First-principles data

Formula & Space group & System & Functional & Result \\
\hline
rhombohedral CoPtSi$_4$ & R$\bar{3}$m & - & PBE & density of electronic states g(E) within roughly 0.4 eV on either side of the Fermi level 0.220 states/eV per atom \\
MnTe & P63/mmc & at 2 GPa & revPBE & total magnetic moment per atom 0.0 μ_B/atom \\